Relaxed structures from a DFT study of the reaction O-Zr(NEtMe)3* + OH → O-Zr(NEtMe)2(NMeCHMe)* + H2O (hydrogen abstraction by a radical; following O-H* + Zr(NEtMe)4 → O-Zr(NEtMe)3* + HNEtMe; the grafted Zr is bonded to one O and one OH of the surface) on α-cristobalite SiO2(101) with 4.9 single silanols per nm²

They can include metastable forms, forms that only their symmetry keeps from distorting, and reference structures, such as a clean host or a free molecule. Many lattices were held, and may come from another functional. Learned potentials proposed many of the starting structures, and made any amorphous part.

A slab (9 C, 39 H, 3 N, 64 O, 32 Si and 1 Zr atoms), relaxed in r2SCAN+rVV10 with the first 40 atoms held:
148
Lattice="12.8567 0 0 -2.0524 12.6918 0 0 0 27.5" pbc="T T F"
H 7.08 2.814 6
H 3.353 5.987 6
H -0.375 9.16 6
H 8.755 12.333 6
H 1.73 0.184 6.474
H 10.859 3.357 6.474
H 7.132 6.53 6.474
H 3.405 9.703 6.474
O 5.86 1.102 7.332
O 2.133 4.275 7.332
O 11.262 7.448 7.332
O 7.535 10.621 7.332
Si 6.589 2.542 7.355
Si 2.862 5.715 7.355
Si -0.866 8.888 7.355
Si 8.264 12.061 7.355
Si 2.254 0.295 7.843
O 9.267 0.518 7.773
Si 11.383 3.467 7.843
O 5.539 3.691 7.773
Si 7.656 6.64 7.843
O 1.812 6.864 7.773
Si 3.929 9.813 7.843
O 10.941 10.037 7.773
O 0 2.816 7.898
O 9.129 5.989 7.898
O 5.402 9.162 7.898
O 1.675 12.335 7.898
Si 5.232 0.017 8.345
O 2.383 1.84 8.29
Si 1.505 3.19 8.345
O 11.512 5.013 8.29
Si 10.634 6.363 8.345
O 7.785 8.186 8.29
Si 6.907 9.536 8.345
O 4.058 11.358 8.29
O 7.806 2.577 8.414
O 4.078 5.75 8.414
O 0.351 8.923 8.414
O 9.481 12.096 8.414
Si 9.107 1.72 8.852
O 10.408 2.677 8.866
Si 5.379 4.892 8.852
O 6.68 5.85 8.865
Si 1.651 8.063 8.852
O 2.953 9.021 8.865
Si 10.781 11.238 8.854
O -0.775 12.194 8.865
O 5.22 0.682 9.815
O 1.527 3.825 9.827
O 10.658 7.004 9.824
O 6.912 10.181 9.827
O 5.198 4.314 10.349
O 1.467 7.45 10.335
O 10.578 10.664 10.349
O 8.932 1.144 10.354
O 9.196 5.334 11.23
O 5.461 8.513 11.239
O 1.711 11.71 11.211
Si 4.539 0.437 11.257
O 0.078 2.156 11.25
Si 0.86 3.578 11.271
Si 9.982 6.751 11.26
Si 6.254 9.923 11.273
O 3.55 1.649 11.646
O -0.168 4.787 11.592
O 8.955 7.952 11.593
O 5.232 11.118 11.651
Si 9.41 1.361 11.888
Si 5.665 4.534 11.884
Si 1.933 7.693 11.868
Si 11.074 10.853 11.882
O 7.134 3.915 12.148
O 3.402 7.08 12.149
O -0.316 10.229 12.1
O 10.875 0.749 12.164
O 5.798 6.103 12.247
O 2.059 9.264 12.184
O 5.744 0.456 12.344
O 9.516 2.925 12.27
O -1.668 12.416 12.276
Si 12.43 1.115 12.393
O 2.002 3.61 12.41
Si 8.68 4.302 12.376
O 11.136 6.769 12.395
Si 4.948 7.468 12.376
O 7.419 9.943 12.396
Si 1.231 10.648 12.357
Si -0.389 5.912 12.738
Si 8.741 9.075 12.742
Si 5.005 12.302 12.723
O 8.344 0.577 12.827
Si 3.335 2.772 12.811
O 4.609 3.778 12.838
O 0.874 6.919 12.823
O 10.014 10.064 12.824
O 8.912 4.996 13.837
O 5.182 8.146 13.844
O 1.539 11.287 13.782
O -0.188 1.794 13.858
H 0.724 1.776 14.188
H 6.092 1.826 14.19
O 3.026 2.128 14.25
H 9.823 4.96 14.165
O -0.728 5.192 14.162
H 6.1 8.134 14.155
O 8.391 8.352 14.163
O 4.626 11.686 14.204
H -0.34 4.323 14.318
H 8.745 7.465 14.303
H 4.988 10.831 14.47
H 2.614 8.664 14.759
H 3.745 1.757 14.883
H 1.788 0.025 15.126
H -1.096 10.36 15.078
C 6.061 1.925 15.275
H 10.445 11.531 15.265
H 5.925 2.995 15.485
Zr 2.435 11.769 15.513
H 7.043 1.63 15.675
N 4.969 1.136 15.848
C 2.312 8.486 15.796
C -1.53 11.105 15.752
H 2.167 7.41 15.916
H 1.347 8.976 15.967
C -0.509 12.195 16.06
H 4.323 8.484 16.561
N 3.558 10.439 16.603
N 0.732 11.703 16.648
H 1.09 0.258 16.727
H 10.991 10.594 16.658
H 3.957 3.491 16.842
C 3.371 9.009 16.75
H 2.733 2.244 17.108
H 5.605 10.493 17.166
C 4.76 1.518 17.26
H 4.752 12.041 17.275
C 3.711 2.607 17.437
C 4.638 10.958 17.418
H 5.721 1.846 17.684
H 4.455 0.642 17.848
H 3.09 8.771 17.792
C 0.571 11.211 17.998
H -0.11 10.35 18.06
H 1.537 10.894 18.401
H 3.633 2.909 18.485
H 4.465 10.785 18.493
H 0.166 11.993 18.663
